{"formula": "monoclinic AuKRbSb", "sg": "P2₁/m", "case": "neutral K vacancy, 32-atom cell", "xc": "DFT-PBEsol", "remark": "doubtful", "total spin moment per cell [μ_B]": 0.252}
{"formula": "monoclinic Al₇InAs₇Sb", "sg": "Cm", "case": "neutral As vacancy (site 7 of 7), 48-atom cell, from the pure elements", "xc": "PET-OMat-S (machine-learned potential)", "defect formation energy [eV]": 3.69}
{"formula": "A15 Nb₃Te", "case": "Sc on the Nb site, 1 in 24", "xc": "r²SCAN+SOC", "near-Fermi-level density of states (DOS, window half-width ≈ 0.4 eV) [states/eV per atom]": 0.483}
{"formula": "monoclinic Ba₇Sb₄O", "sg": "C2/m", "case": "neutral Ba vacancy (site 4 of 4), 36-atom cell, from the pure elements", "xc": "r²SCAN+rVV10", "remark": "doubtful: it includes the strain energy of another functional's geometry", "defect formation energy [eV]": 3.55}